DFT (r2SCAN) run on TiTaN in P4/nmm finished: bulk modulus = 223 GPa